Calculated properties

Q: What does transition-state theory on rev-vdW-DF2//r2SCAN+rVV10 (no better than guessing on published processes) give for the initial uptake of HfCl4 after the inhibitor 3-hexyne (100 Pa; a full layer wherever it stays) on bare Cu(111) versus hydroxylated monoclinic ZrO2(-111), with 4.5 bridging OH per nm² (precursor at 10 Pa) (remark: this method missed its lab check on sticking probabilities; first steps on ideal surfaces, not a film's selectivity; the limits are for a further step that takes 1 s or no time; this approach missed its lab check on selectivity; uptake on Cu(111) is rough; uptake on ZrO2 is rough)?
A: The lower limit of the common logarithm of the Cu(111)-to-ZrO$_2$ uptake-rate ratio at 150 °C is -8.8, the lower limit of the common logarithm of the Cu(111)-to-ZrO$_2$ uptake-rate ratio at 250 °C is -13.7, the lower limit of the common logarithm of the Cu(111)-to-ZrO$_2$ uptake-rate ratio at 350 °C is -11.1, the upper bound for the uptake rate on Cu(111) relative to that on ZrO$_2$, as log10, at 150 °C is 0.0, the upper bound for the uptake rate on Cu(111) relative to that on ZrO$_2$, as log10, at 250 °C is -2.5 and the upper bound for the uptake rate on Cu(111) relative to that on ZrO$_2$, as log10, at 350 °C is -0.1.